Within DFT-PBE, Al5Hg (P2/m) is found to have a mean bond length between the Hg site and its 12 nearest neighbours of 2.988 Å.